crystal; space group; system; theory; result
C2Cl4N3P; Cmcm, #63; -; M06-2X; calculated E_g (direct) 7.581 eV
Ti3TaAl2C2; P3m1, #156; ε_biax = -0.75% in the (10-10) plane; GGA-PBEsol; "electronic DOS in a window of about ±0.2 eV centered on the Fermi energy 0.368 states/eV per atom; energy difference ΔE with respect to the unstrained lattice 1.845 meV per atom; ⟨σ_∥⟩ (tension positive) -2.793 GPa"
CrO (chromous oxide); P42/mmc, #131; ε_biax = -2.4% in the (001) plane; DFT-LDA; net magnetic moment μ 0.00 μB/atom
MoC; P63/mmc; -; HSE06 hybrid DFT; V/N 10.2 A^3/atom